Calculated properties

Crystal; Case; Functional; Remark; Result
α-cristobalite SiO2(101) with 4.9 single silanols per nm²; "reaction O-SiH2(NHtBu)* + NH3 → O-SiH(NH2)(NHtBu)* + H2 (co-reactant's ligand exchange; following O-H* + SiH2(NHtBu)2 → O-SiH2(NHtBu)* + tBuNH2; the grafted Si is bonded to one O of the surface), 1.63 nm² cell"; transition-state theory on rev-vdW-DF2//r²SCAN+rVV10; "r2SCAN+rVV10 missed its lab check on barriers; a higher saddle may lie on the way"; "decadic logarithm of the rate of passage over the barrier (s⁻¹ per empty site) starting from gas at 1 Torr and 100 °C -10.1; decadic logarithm of the rate of passage over the barrier (s⁻¹ per empty site) starting from gas at 1 Torr and 200 °C -7.8; decadic logarithm of the rate of passage over the barrier (s⁻¹ per empty site) starting from gas at 1 Torr and 300 °C -6.3; decadic logarithm of the rate of passage over the barrier (s⁻¹ per empty site) starting from gas at 1 Torr and 400 °C -5.3; lg(k/s⁻¹) for passage over the barrier from the adsorbed state at 100 °C -7.5; lg(k/s⁻¹) for passage over the barrier from the adsorbed state at 200 °C -3.7"
Ge(111):H (1 H per top Ge); etch step (*Ge)SiH2(OH) + H2O(g) → *GeH + SiH2(OH)2(g) (H2O breaking the last Si-Ge back bond), 1.25 nm² cell; transition-state theory on r²SCAN+rVV10; this method missed its lab check on barriers; "log base 10 of the number of barrier crossings per second per open site from the gas at 25 °C and 1 Torr -11.8; log base 10 of the number of barrier crossings per second per open site from the gas at 250 °C and 1 Torr -5.8; log base 10 of the number of barrier crossings per second per open site from the gas at 600 °C and 1 Torr -2.5; log10 of the rate constant in s⁻¹ for passage from the adsorbed state through the TS at 25 °C -8.2; log10 of the rate constant in s⁻¹ for passage from the adsorbed state through the TS at 250 °C 0.1; log10 of the rate constant in s⁻¹ for passage from the adsorbed state through the TS at 600 °C 4.5"